Simulation summary

hexagonal lanthanum sesquioxide (space group P-3m1, #164), C_La, total magnetization (μB): 1 for q = -2, 2 for q = -3, metastable minimum for q = -2; r2SCAN + one-dimensional multiphonon theory with HSE06 coupling (remark: one charge is never the lowest (negative U); the same atoms are lower as another defect; the carrier changes its orbital on the way; the host also self-traps holes; from an extrapolated curve; other routes probably dominate; such values missed their lab check badly, and real capture can be far faster); direct NMP hole capture cross section, 300 K, charge state -3: 6.9e-21 cm²
Ga on Si's site near the interface of pseudomorphic Si0.75Ge0.25 on Si(001), 2.1 Å into the Si0.75Ge0.25 from interface 1, at a site bonded to 4 Si, Fermi level at the VBM of Si0.75Ge0.25, against α-Ga and Si; HSE (remark: one site in one model; a hybrid's energy for a metal is a doubtful reference; not checked against measurements); E^f (q = -1): 0.84 eV
amorphous InGaZnO4 surface model (OH coverage = 6.9 nm⁻²), band of the bend of OH bonded to two Zn (the lower in wavenumber of 2 such; one mode per cell) at the reacting site before the step O-H* + O-SiH2(NHtBu)* → (O)2SiH2* + tBuNH2 (earlier: SiH2(NHtBu)2 binds at O-H and loses NHtBu as tBuNH2), lateral cell size 1.2 nm²; GGA-PBEsol (remark: not checked against measurements; one small patch, and a learned potential made the glass; less sure, as it couples to atoms that were held; rough, from few k-points); in-plane IR intensity per cell (x + y): 100 km/mol
γ-InSe (R3m) with Sn on 6.25% of the In sites (1.1×10²¹ cm⁻³), bulk layered crystal, periodic array of neutral dopants, site beside 3 Se and 1 In (in its layer's upper half, along z), at the undoped r2SCAN+rVV10 lattice, a competing form, site symmetry m; r2SCAN+rVV10 (remark: not checked against measurements); relative energy ΔE with respect to the lowest-energy configuration of site symmetry 3m: -0.01 eV; mean bond distance between the tin atom and its first neighbours: 2.763 Å; distance from Sn to its closest neighboring atom: 2.670 Å; largest distance from Sn to a nearest neighbor: 2.965 Å; off-site displacement of the tin atom: 0.27 Å